Simulation summary

## the gas-phase protolysis Pt(CH3)3Cp + HBr → Pt(CH3)3Br + CpH
transition-state theory with Eckart tunneling on PW6B95-D3(BJ)//ωB97X-D3(BJ) results
remark: the same calculation in ωB97M-V missed its lab check on rates
base-10 logarithm of the limiting high-pressure rate constant k∞ in cm³ molecule⁻¹ s⁻¹ at 100 °C: -23.4
base-10 logarithm of the limiting high-pressure rate constant k∞ in cm³ molecule⁻¹ s⁻¹ at 200 °C: -21.3
base-10 logarithm of the limiting high-pressure rate constant k∞ in cm³ molecule⁻¹ s⁻¹ at 300 °C: -19.9
base-10 logarithm of the limiting high-pressure rate constant k∞ in cm³ molecule⁻¹ s⁻¹ at 400 °C: -18.9

## W(NH2)Cl5 + NH3 → W(NH2)2Cl4 + HCl (gas-phase protonolysis)
transition-state theory with Eckart tunneling on CCSD(T)//ωB97X-D3(BJ) results
remark: the same calculation in ωB97M-V missed its lab check on rates; its basis overbinds saddles with such heavy atoms, so the barrier is probably too low
base-10 logarithm of the limiting high-pressure rate constant k∞ in cm³ molecule⁻¹ s⁻¹ at 100 °C: -19.7
base-10 logarithm of the limiting high-pressure rate constant k∞ in cm³ molecule⁻¹ s⁻¹ at 200 °C: -18.6
base-10 logarithm of the limiting high-pressure rate constant k∞ in cm³ molecule⁻¹ s⁻¹ at 300 °C: -17.8
base-10 logarithm of the limiting high-pressure rate constant k∞ in cm³ molecule⁻¹ s⁻¹ at 400 °C: -17.2

## Ti(CH3)Cl3 + SiCl3 → Ti(CH3)Cl2 + SiCl4 (abstraction, gas phase)
transition-state theory with Eckart tunneling on ωB97M-V//ωB97X-D3(BJ) results
remark: not checked against measurements
base-10 logarithm of the limiting high-pressure rate constant k∞ in cm³ molecule⁻¹ s⁻¹ at 100 °C: -16.5
base-10 logarithm of the limiting high-pressure rate constant k∞ in cm³ molecule⁻¹ s⁻¹ at 200 °C: -16.3
base-10 logarithm of the limiting high-pressure rate constant k∞ in cm³ molecule⁻¹ s⁻¹ at 300 °C: -16.2
base-10 logarithm of the limiting high-pressure rate constant k∞ in cm³ molecule⁻¹ s⁻¹ at 400 °C: -16.1

## the gas-phase abstraction Ti(CH3)2Cp2 + O → Ti(CH2)(CH3)Cp2 + OH
transition-state theory with Eckart tunneling on PBE0-D3(BJ)//ωB97X-D3(BJ) results
remark: not checked against measurements
base-10 logarithm of the limiting high-pressure rate constant k∞ in cm³ molecule⁻¹ s⁻¹ at 100 °C: -9.5
base-10 logarithm of the limiting high-pressure rate constant k∞ in cm³ molecule⁻¹ s⁻¹ at 200 °C: -9.8
base-10 logarithm of the limiting high-pressure rate constant k∞ in cm³ molecule⁻¹ s⁻¹ at 300 °C: -10.2
base-10 logarithm of the limiting high-pressure rate constant k∞ in cm³ molecule⁻¹ s⁻¹ at 400 °C: -10.4

## gas-phase reaction Ru(acac)2(CO) + cyclo[NHSiH2NHSiH2] → RuH(cyclo[NSiH2NHSiH2])(acac)2(CO), second reactant: a molecular model of a silazane ring of two Si; surface modeled: silicon nitride; acac: acetylacetonate
transition-state theory with Eckart tunneling on ωB97M-V//ωB97X-D3(BJ) results
remark: not checked against measurements; the pair has a much lower bound form, so the molecule may stay on the site instead; a structure keeps a stray imaginary mode
base-10 logarithm of the limiting high-pressure rate constant k∞ in cm³ molecule⁻¹ s⁻¹ at 100 °C: -42.0
base-10 logarithm of the limiting high-pressure rate constant k∞ in cm³ molecule⁻¹ s⁻¹ at 200 °C: -36.4
base-10 logarithm of the limiting high-pressure rate constant k∞ in cm³ molecule⁻¹ s⁻¹ at 300 °C: -32.7
base-10 logarithm of the limiting high-pressure rate constant k∞ in cm³ molecule⁻¹ s⁻¹ at 400 °C: -30.1

## gas-phase reaction Ru(acac)2(CO)2 + C6H5OH → Ru(OC6H5)(acac)(CO)2 + Hacac, second reactant: a molecular model of a phenolic hydroxyl; surface modeled: an oxidised carbon mask, or a resist; Hacac: acetylacetone (enol), acac: acetylacetonate
transition-state theory with Eckart tunneling on PW6B95-D3(BJ)//ωB97X-D3(BJ) results
remark: not checked against measurements; in ωB97M-V at 300 °C it's limited by the products' separation, so only an upper bound; the new group bends back onto the metal, which a surface may not allow
base-10 logarithm of the limiting high-pressure rate constant k∞ in cm³ molecule⁻¹ s⁻¹ at 100 °C: -24.1
base-10 logarithm of the limiting high-pressure rate constant k∞ in cm³ molecule⁻¹ s⁻¹ at 200 °C: -20.9
base-10 logarithm of the limiting high-pressure rate constant k∞ in cm³ molecule⁻¹ s⁻¹ at 300 °C: -18.8
base-10 logarithm of the limiting high-pressure rate constant k∞ in cm³ molecule⁻¹ s⁻¹ at 400 °C: -17.6

## the gas-phase oxidative addition Ru(CO)4 + H2S → RuH(SH)(CO)4
transition-state theory with Eckart tunneling on ωB97M-V//ωB97X-D3(BJ) results
remark: this method missed its lab check on rates; overstated, as the saddle lies below the reactants; may be far slower at low pressure
base-10 logarithm of the limiting high-pressure rate constant k∞ in cm³ molecule⁻¹ s⁻¹ at 100 °C: -9.8
base-10 logarithm of the limiting high-pressure rate constant k∞ in cm³ molecule⁻¹ s⁻¹ at 200 °C: -10.5
base-10 logarithm of the limiting high-pressure rate constant k∞ in cm³ molecule⁻¹ s⁻¹ at 300 °C: -10.9
base-10 logarithm of the limiting high-pressure rate constant k∞ in cm³ molecule⁻¹ s⁻¹ at 400 °C: -11.2

## gas-phase ligand exchange MoO2(acac)2 + SiH(CH3)3 → MoH(O)2(acac) + Si(CH3)3(OC(CH3)(CHC(CH3)(O))), acac: acetylacetonate
transition-state theory with Eckart tunneling on PW6B95-D3(BJ)//ωB97X-D3(BJ) results
remark: not checked against measurements; part of the path wasn't followed, so the barrier may be higher
base-10 logarithm of the limiting high-pressure rate constant k∞ in cm³ molecule⁻¹ s⁻¹ at 100 °C: -33.6
base-10 logarithm of the limiting high-pressure rate constant k∞ in cm³ molecule⁻¹ s⁻¹ at 200 °C: -29.8
base-10 logarithm of the limiting high-pressure rate constant k∞ in cm³ molecule⁻¹ s⁻¹ at 300 °C: -27.4
base-10 logarithm of the limiting high-pressure rate constant k∞ in cm³ molecule⁻¹ s⁻¹ at 400 °C: -25.6

## the gas-phase protolysis MoCl4 + CH3CH2OH → Mo(CH3CH2O)Cl3 + HCl
transition-state theory with Eckart tunneling on PW6B95-D3(BJ)//ωB97X-D3(BJ) results
remark: the same calculation in ωB97M-V missed its lab check on rates; overstated, as the saddle lies below the reactants
base-10 logarithm of the limiting high-pressure rate constant k∞ in cm³ molecule⁻¹ s⁻¹ at 100 °C: -14.6
base-10 logarithm of the limiting high-pressure rate constant k∞ in cm³ molecule⁻¹ s⁻¹ at 200 °C: -14.5
base-10 logarithm of the limiting high-pressure rate constant k∞ in cm³ molecule⁻¹ s⁻¹ at 300 °C: -14.4
base-10 logarithm of the limiting high-pressure rate constant k∞ in cm³ molecule⁻¹ s⁻¹ at 400 °C: -14.3

## the gas-phase ligand exchange AlH2Cl + SiH4 → AlH3 + SiH3Cl
transition-state theory with Eckart tunneling on ωB97M-V//ωB97X-D3(BJ) results
remark: not checked against measurements
base-10 logarithm of the limiting high-pressure rate constant k∞ in cm³ molecule⁻¹ s⁻¹ at 100 °C: -24.1
base-10 logarithm of the limiting high-pressure rate constant k∞ in cm³ molecule⁻¹ s⁻¹ at 200 °C: -21.6
base-10 logarithm of the limiting high-pressure rate constant k∞ in cm³ molecule⁻¹ s⁻¹ at 300 °C: -20.0
base-10 logarithm of the limiting high-pressure rate constant k∞ in cm³ molecule⁻¹ s⁻¹ at 400 °C: -18.8

## gas-phase abstraction Cu(hfac)(cod) + OH → Cu(cyclo[CH2CH2CHCHCH2CHCHCH])(hfac) + H2O, cod: 1,5-cyclooctadiene, hfac: hexafluoroacetylacetonate
transition-state theory with Eckart tunneling on r2SCAN-D4//ωB97X-D3(BJ) results
remark: not checked against measurements; overstated, as the saddle lies below the reactants
base-10 logarithm of the limiting high-pressure rate constant k∞ in cm³ molecule⁻¹ s⁻¹ at 100 °C: -9.3
base-10 logarithm of the limiting high-pressure rate constant k∞ in cm³ molecule⁻¹ s⁻¹ at 200 °C: -9.2
base-10 logarithm of the limiting high-pressure rate constant k∞ in cm³ molecule⁻¹ s⁻¹ at 300 °C: -9.2
base-10 logarithm of the limiting high-pressure rate constant k∞ in cm³ molecule⁻¹ s⁻¹ at 400 °C: -9.2

## the gas-phase ligand exchange WH2(O)F2 + SiH4 → WH3(O)F + SiH3F
transition-state theory with Eckart tunneling on PW6B95-D3(BJ)//ωB97X-D3(BJ) (ωB97X-V for some structures) results
remark: not checked against measurements
base-10 logarithm of the limiting high-pressure rate constant k∞ in cm³ molecule⁻¹ s⁻¹ at 100 °C: -18.6
base-10 logarithm of the limiting high-pressure rate constant k∞ in cm³ molecule⁻¹ s⁻¹ at 200 °C: -17.5
base-10 logarithm of the limiting high-pressure rate constant k∞ in cm³ molecule⁻¹ s⁻¹ at 300 °C: -16.8
base-10 logarithm of the limiting high-pressure rate constant k∞ in cm³ molecule⁻¹ s⁻¹ at 400 °C: -16.2

## the gas-phase silylation Ta(N(CH3)2)5 + Si2H6 → Ta(N(CH3)2)4(SiH3) + SiH3N(CH3)2
transition-state theory with Eckart tunneling on ωB97M-V//ωB97X-D3(BJ) results
remark: not checked against measurements
base-10 logarithm of the limiting high-pressure rate constant k∞ in cm³ molecule⁻¹ s⁻¹ at 100 °C: -31.2
base-10 logarithm of the limiting high-pressure rate constant k∞ in cm³ molecule⁻¹ s⁻¹ at 200 °C: -28.3
base-10 logarithm of the limiting high-pressure rate constant k∞ in cm³ molecule⁻¹ s⁻¹ at 300 °C: -26.3
base-10 logarithm of the limiting high-pressure rate constant k∞ in cm³ molecule⁻¹ s⁻¹ at 400 °C: -24.9

## gas-phase protolysis MoH2(EtCp)2 + HCOOH → MoH2(EtCp)(HCOO) + EtCpH, EtCpH: 1-ethylcyclopentadiene
transition-state theory with Eckart tunneling on PW6B95-D3(BJ)//ωB97X-D3(BJ) results
remark: the same calculation in ωB97M-V missed its lab check on rates
base-10 logarithm of the limiting high-pressure rate constant k∞ in cm³ molecule⁻¹ s⁻¹ at 100 °C: -33.6
base-10 logarithm of the limiting high-pressure rate constant k∞ in cm³ molecule⁻¹ s⁻¹ at 200 °C: -29.7
base-10 logarithm of the limiting high-pressure rate constant k∞ in cm³ molecule⁻¹ s⁻¹ at 300 °C: -27.2
base-10 logarithm of the limiting high-pressure rate constant k∞ in cm³ molecule⁻¹ s⁻¹ at 400 °C: -25.4

## gas-phase reaction between SiF4 and GeH2 yielding the insertion product GeH2FSiF3
transition-state theory with Eckart tunneling on PBE0-D3(BJ)//ωB97X-D3(BJ) results
remark: the same calculation in ωB97M-V missed its lab check on rates; may be far slower at low pressure
base-10 logarithm of the limiting high-pressure rate constant k∞ in cm³ molecule⁻¹ s⁻¹ at 100 °C: -17.8
base-10 logarithm of the limiting high-pressure rate constant k∞ in cm³ molecule⁻¹ s⁻¹ at 200 °C: -16.8
base-10 logarithm of the limiting high-pressure rate constant k∞ in cm³ molecule⁻¹ s⁻¹ at 300 °C: -16.0
base-10 logarithm of the limiting high-pressure rate constant k∞ in cm³ molecule⁻¹ s⁻¹ at 400 °C: -15.5

## gas-phase reaction Ru(dmpd)2 + SiH(NH2)3 → RuH(dmpd) + Si(NH2)3(CH(C(CH2)(CH3))2), second reactant: a molecular model of a hydride on nitride; surface modeled: silicon nitride; dmpd: 2,4-dimethylpentadienyl
transition-state theory with Eckart tunneling on PW6B95-D3(BJ)//ωB97X-D3(BJ) results
remark: not checked against measurements; another of the model's groups binds in the highest saddle, which may lie too low
base-10 logarithm of the limiting high-pressure rate constant k∞ in cm³ molecule⁻¹ s⁻¹ at 100 °C: -40.6
base-10 logarithm of the limiting high-pressure rate constant k∞ in cm³ molecule⁻¹ s⁻¹ at 200 °C: -33.7
base-10 logarithm of the limiting high-pressure rate constant k∞ in cm³ molecule⁻¹ s⁻¹ at 300 °C: -30.3
base-10 logarithm of the limiting high-pressure rate constant k∞ in cm³ molecule⁻¹ s⁻¹ at 400 °C: -28.1

## the gas-phase abstraction Zn(C2H5)2 + O → Zn(CH3CH)(C2H5) + OH
transition-state theory with Eckart tunneling on CCSD(T)//ωB97X-D3(BJ) results
remark: this method's rates of abstraction were about tenfold off measurements; in ωB97M-V at 300 °C it's limited by collisions, so only an upper bound; overstated, as the saddle lies below the reactants; the pair may be trapped as a complex; its basis overbinds saddles with such heavy atoms, so the barrier is probably too low
base-10 logarithm of the limiting high-pressure rate constant k∞ in cm³ molecule⁻¹ s⁻¹ at 100 °C: -9.2
base-10 logarithm of the limiting high-pressure rate constant k∞ in cm³ molecule⁻¹ s⁻¹ at 200 °C: -9.2
base-10 logarithm of the limiting high-pressure rate constant k∞ in cm³ molecule⁻¹ s⁻¹ at 300 °C: -9.1
base-10 logarithm of the limiting high-pressure rate constant k∞ in cm³ molecule⁻¹ s⁻¹ at 400 °C: -9.1

## gas-phase abstraction from SiH(CH3)3 by atomic chlorine to form SiH(CH2)(CH3)2 and HCl
transition-state theory with Eckart tunneling on PBE0-D3(BJ)//ωB97X-D3(BJ) results
base-10 logarithm of the limiting high-pressure rate constant k∞ in cm³ molecule⁻¹ s⁻¹ at 100 °C: -9.4
base-10 logarithm of the limiting high-pressure rate constant k∞ in cm³ molecule⁻¹ s⁻¹ at 200 °C: -9.3
base-10 logarithm of the limiting high-pressure rate constant k∞ in cm³ molecule⁻¹ s⁻¹ at 300 °C: -9.4
base-10 logarithm of the limiting high-pressure rate constant k∞ in cm³ molecule⁻¹ s⁻¹ at 400 °C: -9.5

## MoO2I2 + SiH2Cl2 → MoO2(SiHCl2)I + HI (silylation, gas phase)
transition-state theory with Eckart tunneling on ωB97M-V//ωB97X-D3(BJ) results
remark: not checked against measurements
base-10 logarithm of the limiting high-pressure rate constant k∞ in cm³ molecule⁻¹ s⁻¹ at 100 °C: -37.4
base-10 logarithm of the limiting high-pressure rate constant k∞ in cm³ molecule⁻¹ s⁻¹ at 200 °C: -32.6
base-10 logarithm of the limiting high-pressure rate constant k∞ in cm³ molecule⁻¹ s⁻¹ at 300 °C: -29.5
base-10 logarithm of the limiting high-pressure rate constant k∞ in cm³ molecule⁻¹ s⁻¹ at 400 °C: -27.2

## gas-phase ligand exchange Ir(acac)(cod) + Al(CH3)2Cl → Ir(cod)Cl + Al(acac)(CH3)2, acac: acetylacetonate, cod: 1,5-cyclooctadiene
transition-state theory with Eckart tunneling on PW6B95-D3(BJ)//ωB97X-D3(BJ) results
remark: not checked against measurements; in ωB97M-V at 300 °C it's limited by collisions, so only an upper bound; one step's saddle wasn't found in DFT; overstated, as the saddle lies below the reactants; the pair may be trapped as a complex
base-10 logarithm of the limiting high-pressure rate constant k∞ in cm³ molecule⁻¹ s⁻¹ at 100 °C: -9.6
base-10 logarithm of the limiting high-pressure rate constant k∞ in cm³ molecule⁻¹ s⁻¹ at 200 °C: -9.5
base-10 logarithm of the limiting high-pressure rate constant k∞ in cm³ molecule⁻¹ s⁻¹ at 300 °C: -9.6
base-10 logarithm of the limiting high-pressure rate constant k∞ in cm³ molecule⁻¹ s⁻¹ at 400 °C: -9.9

## gas-phase ligand exchange Cu(dmap)2 + Al(CH3)3 → Cu(dmap)(CH3) + Al(dmap)(CH3)2, dmap: 1-dimethylamino-2-propoxide
transition-state theory with Eckart tunneling on r2SCAN-D4//ωB97X-D3(BJ) results
remark: not checked against measurements; overstated, as the saddle lies below the reactants; the pair may be trapped as a complex
base-10 logarithm of the limiting high-pressure rate constant k∞ in cm³ molecule⁻¹ s⁻¹ at 100 °C: -9.7
base-10 logarithm of the limiting high-pressure rate constant k∞ in cm³ molecule⁻¹ s⁻¹ at 200 °C: -10.7
base-10 logarithm of the limiting high-pressure rate constant k∞ in cm³ molecule⁻¹ s⁻¹ at 300 °C: -11.7
base-10 logarithm of the limiting high-pressure rate constant k∞ in cm³ molecule⁻¹ s⁻¹ at 400 °C: -12.3

## the gas-phase addition MoOCl3 + BCl3 → Mo(BCl2O)Cl4
transition-state theory with Eckart tunneling on r2SCAN-D4//ωB97X-D3(BJ) results
remark: not checked against measurements; may be far slower at low pressure
base-10 logarithm of the limiting high-pressure rate constant k∞ in cm³ molecule⁻¹ s⁻¹ at 100 °C: -15.8
base-10 logarithm of the limiting high-pressure rate constant k∞ in cm³ molecule⁻¹ s⁻¹ at 200 °C: -15.7
base-10 logarithm of the limiting high-pressure rate constant k∞ in cm³ molecule⁻¹ s⁻¹ at 300 °C: -15.6
base-10 logarithm of the limiting high-pressure rate constant k∞ in cm³ molecule⁻¹ s⁻¹ at 400 °C: -15.5

## GeCl(OH)3 + H2O → Ge(OH)4 + HCl (gas-phase protonolysis)
transition-state theory with Eckart tunneling on PBE0-D3(BJ)//ωB97X-D3(BJ) results
remark: the same calculation in ωB97M-V missed its lab check on rates
base-10 logarithm of the limiting high-pressure rate constant k∞ in cm³ molecule⁻¹ s⁻¹ at 100 °C: -20.9
base-10 logarithm of the limiting high-pressure rate constant k∞ in cm³ molecule⁻¹ s⁻¹ at 200 °C: -19.6
base-10 logarithm of the limiting high-pressure rate constant k∞ in cm³ molecule⁻¹ s⁻¹ at 300 °C: -18.8
base-10 logarithm of the limiting high-pressure rate constant k∞ in cm³ molecule⁻¹ s⁻¹ at 400 °C: -18.1

## the gas-phase addition MoO2Cl2 + GeH4 → Mo(GeH3O)(OH)Cl2
transition-state theory with Eckart tunneling on r2SCAN-D4//ωB97X-D3(BJ) results
remark: not checked against measurements; needs a change of spin, so may be far slower; may be far slower at low pressure; a path in another spin may be far faster
log10(k∞/cm³ molecule⁻¹ s⁻¹) at 100 °C on the singlet surface: -34.8
log10(k∞/cm³ molecule⁻¹ s⁻¹) at 200 °C on the singlet surface: -30.3
log10(k∞/cm³ molecule⁻¹ s⁻¹) at 300 °C on the singlet surface: -27.3
log10(k∞/cm³ molecule⁻¹ s⁻¹) at 400 °C on the singlet surface: -25.2